First-principles data

Formula; Space group; Case; Method; Remark; Result
amorphous In-Zn-O with In:Zn = 1:2; -; "O atom (of a hydroxyl; neighbours Zn at 2.03 Å (which has 4 O), In at 2.20 Å (6 O); H at 0.985 Å; 0.99 Å from the defect) at interstitial H (charge -1; as a hydroxyl; nearest metals Zn at 2.4 Å, In at 2.4 Å, In at 2.8 Å, Zn at 3.0 Å and In at 3.0 Å)"; HSE06 ΔSCF on r2SCAN geometries; "a learned potential made the glass; it may ionize in a larger cell; metals trap two of the electrons, and in HSE06 such forms are almost never as stable as charge +1; without the cell's charged background, about 0.2 eV higher per unit of positive charge"; O 1s BE shift vs. mean O BE of the defect-free film 0.55 eV
(21-34)-twin boundary in WC-prototype TaN; -; -; RPBE; "not checked against measurements; a lower structure may exist; the cut leaves faces that lie above the crystal's plain ones"; interfacial work of separation 3.04 J m-2
Al(acac)I adsorbed on Al/Ni-terminated NiAl(110); -; acac: acetylacetonate; optB88-vdW//rev-vdW-DF2; "the same calculation in rev-vdW-DF2 missed its lab check; some starts fell apart, so it may be short-lived"; formation energy referenced to solid Al and gas-phase CH4, H2O, HI and H2 0.59 eV
Si(110) surface with all other sites capped by H; -; band of the Si-H stretch of SiH bonded to three Si (2 modes per cell) at the reacting site before the step Cl* + H* → HCl(g) (at two bonded surface atoms (Ge-Cl and Ge-H)), 1.3 nm² supercell; GGA-PBEsol; "not checked against measurements; rough, from few k-points"; infrared band strength per cell, summed over the two in-plane axes 46 km/mol
vapor-phase CH3CF=CH2 splitting into neutral CH2CFCH2 and H fragments; -; parent molecule: 2-fluoropropene; ωB97M-V//ωB97X-D3(BJ); not checked against measurements; bond dissociation energy D_0 3.78 eV
V_O in a-In-Ga-Zn-O (In:Ga:Zn = 1:1:4); -; mean over 3 sites with 1 In + 1 Ga + 1 Zn around the O site, Fermi level at the conduction band minimum, against ½O2; HSE06 hybrid DFT; "a learned potential made the glass; not checked against measurements"; defect formation energy, q = +2 3.44 eV
Σ5 (310)[001] symmetric tilt grain boundary in C11b WSi2; -; -; r2SCAN meta-GGA; -; maximum interstitial hole radius (hole center to nearest nucleus) 2.00 Å
bare W(110) surface; -; "reaction [CH3O3S]* + Mo(CO)6 → [CH3O3S]Mo(CO)5* + CO at a full inhibitor layer of methanesulfonic acid (bound by MeSO3H → CH3SO3* + ½ H2; 6.1 per nm²), lateral cell area 1.48 nm², under 10 Pa of gas"; transition-state theory on optB88-vdW//r2SCAN+rVV10; "not checked against measurements; with estimated vibrations"; "log10 of the site-normalized net reaction rate in s⁻¹ at 150 °C, with competing channels neglected -11.1; log10 of the site-normalized net reaction rate in s⁻¹ at 250 °C, with competing channels neglected -9.5; log10 of the site-normalized net reaction rate in s⁻¹ at 350 °C, with competing channels neglected -8.4"
hfac adsorbed on Ir(211); -; hfac: hexafluoroacetylacetonate; r2SCAN+rVV10//rev-vdW-DF2; the same calculation in rev-vdW-DF2 missed its lab check; formation energy with H2O(g), CH4(g), HF(g) and H2(g) as reference species 8.01 eV
gaseous MoCl4(OMe); -; name: tetrachloro(methoxo)molybdenum; ωB97M-V//ωB97X-D3(BJ); "not checked against measurements; far from the other functionals"; "first vertical ionization energy 9.19 eV; adiabatic ionization potential 8.83 eV"
amorphous In-Ga-Zn-O (In:Ga:Zn = 5:1:6); -; "In atom (bonded to 7 O; 3.91 Å from the defect) at an O vacancy holding one H (charge +1; as H on metal; the missing O was bonded to 1 In and 3 Zn; nearest metals Zn at 1.8 Å, In at 2.1 Å, Zn at 2.4 Å, Zn at 2.4 Å and In at 3.6 Å)"; r2SCAN meta-GGA; "not checked against measurements; a learned potential made the glass; without the cell's charged background, about 0.2 eV higher per unit of positive charge; with the core hole its sign may differ"; "initial-state In 1s core-level binding energy shift relative to the In average in the defect-free film 0.11 eV; In 1s binding energy shift in the initial-state approximation, relative to the same atom without the defect 0.09 eV"
Cu(100), with half a layer of Cl in fourfold hollows (c(2×2)); -; "reaction SiMe3(NMe2) → C5H14NSi* + H* (by C-H scission, on the surface's metal atoms; SiMe3(NMe2) = (dimethylamino)trimethylsilane), 1.01 nm² surface unit cell"; rev-vdW-DF2//r2SCAN+rVV10; not checked against measurements; ΔE_rxn (separated reactants → adsorbed products) 0.23 eV
amorphous In-Ga-Zn oxide (In:Ga:Zn = 2:1:1); -; "O atom (bonded to 1 In, 1 Ga and 2 Zn; 2.99 Å from the defect) at an O vacancy (charge 0; the missing O was bonded to 3 In and 1 Zn; nearest metals Zn at 1.7 Å, In at 1.8 Å, In at 2.2 Å, In at 2.6 Å and Zn at 3.5 Å)"; HSE06 on r2SCAN geometries; "such values missed their lab check; a learned potential made the glass; the sign means little, as η is near 1"; NQCC C_Q for ¹⁷O 2.77 MHz
surface reaction SiHI2_ads → SiI2_ads + H_ads on NiSi(111), Ni/Si termination; -; -; optB88-vdW//rev-vdW-DF2; "the same calculation in rev-vdW-DF2 missed its lab check; the surface itself rearranges; no saddle, as the path falls straight to the products"; activation energy along the proposed path, from the adsorbed reactant 0.39 eV
GaAs; F-43m; slip by 1/6[11-2] on (111), in the glide set, under 3% tensile strain along the plane's normal, counting the work against that constant stress; HSE06 on r2SCAN geometries; not checked against measurements; "γ_us (normal relaxation only) 1242 mJ/m²; GSFE at full slip (normal relaxation only) 30.8 mJ/m²"
Ru(0001) with an adlayer of Zn atoms; -; 1.02 nm² surface supercell; rev-vdW-DF2; lies above a mixture of thinner and denser layers in rev-vdW-DF2; "surface work function at 3.9 adsorbates/nm² 4.46 eV; average net Bader charge on each adsorbate at 3.9 nm^-2 0.14 e; surface work function at 5.9 adsorbates/nm² 4.35 eV; average net Bader charge on each adsorbate at 5.9 nm^-2 0.13 e; surface work function at 7.9 adsorbates/nm² 4.54 eV; average net Bader charge on each adsorbate at 7.9 nm^-2 0.11 e"